{"formula": "Hf₂Ni", "sg": "Fd3̄m", "xc": "r2SCAN", "shear modulus [GPa]": 57, "Young's modulus [GPa]": 148}
{"formula": "BaMnAlF₇", "sg": "C2/c", "xc": "r2SCAN+U", "shear modulus [GPa]": 30, "Young's modulus [GPa]": 80}
{"formula": "Ca4YAsS4", "sg": "Immm", "xc": "r2SCAN+rVV10", "shear modulus [GPa]": 47, "Young's modulus [GPa]": 113}
{"formula": "CaRe₂N₄", "sg": "Pnnm", "xc": "r2SCAN", "shear modulus [GPa]": 122, "Young's modulus [GPa]": 305}
{"formula": "WMoO6", "sg": "Pc", "xc": "r2SCAN", "shear modulus [GPa]": 41, "Young's modulus [GPa]": 93}
{"formula": "Na₂VHO₂", "sg": "C2/m", "xc": "r2SCAN+U", "shear modulus [GPa]": 58, "Young's modulus [GPa]": 142}
{"formula": "NbGe₂", "sg": "Fddd", "xc": "r2SCAN", "shear modulus [GPa]": 99, "Young's modulus [GPa]": 242}
{"formula": "CdMnO₂", "sg": "I4̄2d", "xc": "r2SCAN+U", "shear modulus [GPa]": 19, "Young's modulus [GPa]": 55}